Crystal & Symmetry & Case & Functional & Ionization energy [eV] \\
\hline
NaCN₄H₃O & Pmma, no. 51 & ultrathin sheet, 2 monolayers & r2SCAN & 6.98 \\
potassium strontium rhodium hydride (KSrRhH₆) & F4̄3m, no. 216 & (110) face, t_film = 10.8 Å & HISS & 6.32 \\